{"compound": "baddeleyite-type hafnium dioxide", "system": "osmium at the hafnium position (Os(Hf)), charge +1, spin 3/2, about C1 symmetry, nucleus: O with 1 Os at 1.95 Å and 2 Hf at 2.19 to 2.22 Å, 1.95 Å from the atom with the most spin", "method": "hybrid DFT (HSE06)", "p-projected spin magnetization within the atom's PAW sphere [electrons]": 0.116}